Simulation summary

We ran HSE06 ΔSCF on r2SCAN+rVV10 geometries on a surface O atom (bonded to Zn, and to Si of the adsorbate; accepting an H bond from O; 0.7 Å above the adsorbate-free surface's top heavy atom) beside reacted SiHMe3 (split into C3H9Si (on O) and H (on Zn)) on hydroxylated wurtzite ZnO(0001), with 5.6 bridging OH per nm² (coverage 0.92 per nm²) (remark: its lab check passed, but had no case like this; the slab has an unscreened polarization field; the slab's own field lowers the top's lines by roughly 0.2 eV against the substrate's; other products may be lower) and found that its core-level O 1s binding energy (from the vacuum level of the adsorbate-free surface, calibrated to one measured line) is 533.12 eV and its core-level O 1s binding-energy shift (relative to the substrate's own line) is 0.01 eV. When a single Ni adatom at a close-packed step of Ir(100) is calculated with transition-state theory on PBEsol with r2SCAN+rVV10's prefactor (remark: the same calculation in r2SCAN+rVV10 missed its lab check on barriers; functionals disagree on its spin), the rate per path of hopping on the terrace (25 °C) is 0.0017 s⁻¹, the rate per path of hopping on the terrace (100 °C) is 2.1 s⁻¹, the rate per path of hopping on the terrace (250 °C) is 6800 s⁻¹ and the rate per path of hopping on the terrace (400 °C) is 610000 s⁻¹. When a V_N–2H complex near the Al₂SiO₅/GaN(0001) interface (1.5 Å into the GaN from its (0001) gallium-face interface with Al₂SiO₅ (interface 1)) is calculated with HISS (remark: one site in one model; the defect moves or rebonds away from this site; includes a wider rearrangement of the stack; not checked against measurements), the binding energy (positive if bound) relative to 2 free H atoms (charge +3 before and after) is 3.37 eV, the binding energy (positive if bound) relative to 2 free H atoms (charge +2 before and after) is 3.38 eV and the binding energy (positive if bound) relative to 2 free H atoms (Fermi level at mid-gap of GaN) is 3.37 eV. When the reaction NH* → H* + N* on Rh(211) precovered with 9.4 NH per nm² (1.07 nm² cell) is calculated with rev-vdW-DF2 (remark: not checked against measurements; the layer rearranges into a higher form than its reference, and a lower one may exist), the reaction energy (each species adsorbed separately) is 0.23 eV. When In on Ga's site next to Mg on Ga's site in β-Ga2O3 in C2/m (charge +1, spin 1, on the Ga site with 6 O at a mean 2.00 Å and the Ga site with 6 O at a mean 2.00 Å, about C1 symmetry, nucleus: O with 2 Ga at 1.91 to 2.10 Å and 1 Mg at 2.12 Å, 3.17 Å from the atom with the most spin) is calculated with DD-PBE0 on HSE06 geometries, the isotropic ¹⁷O hyperfine coupling a is -27.1 MHz, the axial ¹⁷O hyperfine coupling b (A∥ = a + 2b) is -65.3 MHz, the quadrupole coupling eQVzz/h of ¹⁷O is -14.2 MHz and the net spin on the atom (in its Voronoi cell) is 0.884 electrons. When an O atom (bonded to 1 H at 0.96 Å, 1 Zn at 1.99 Å, 1 In at 2.17 Å and 1 Hf at 2.36 Å; bonded to the added H; 0.1 Å into the amorphous InGa3Zn2O8 from the interface) at a Ga vacancy with added 2 H (charge +2; spin moment 1 μB; 2.3 Å into the amorphous InGa3Zn2O8 from the interface) in a stack of amorphous InGa₃Zn₂O₈ capped with amorphous HfO₂ is calculated with PBEsol ΔSCF on HSE06 geometries (remark: atoms' shifts narrowly missed their lab check; one small model of the interface; the mean of any spin-split line; includes a wider rearrangement of the stack; an unsure alignment; atoms move off their sites; the passivant doesn't stay bonded at the defect), the core-level O 1s binding-energy shift (relative to the same atom without the defect) is 2.18 eV. We ran RPBE//rev-vdW-DF2 on the reaction Al(CH3CH(CH2)CH3)2(MeCp)* → Al(CH3CH(CH2)CH3)2* + (MeCp)* on Al-terminated D023-ZrAl3(110) (remark: the top lies below the separated reactants or products) and found that its energy of the transition state relative to the gas-phase reactant is 0.38 eV. We ran HSE06 on Pd_{Mo} in 3R-MoS₂ in R3m (remark: a lower state may be missing) and found that its zero phonon line (electron capture at charge 0) is 0.78 eV, its relaxation energy (electron capture at charge 0) is 0.03 eV, its emission peak if radiative (electron capture at charge 0) is 0.75 eV and its emission width at 300 K (electron capture at charge 0) is 0.10 eV.